tetragonal K2GeMoN4 [I-4] was studied in PBEsol (remark: without LO-TO splitting), where its maximum zone-center phonon frequency (no LO-TO splitting) equals 1008 cm-1.
Within HSE06, rhombohedral RbZnCdBO3Cl2 [R3] is found to have a ΔHf of -1.9 eV atom⁻¹.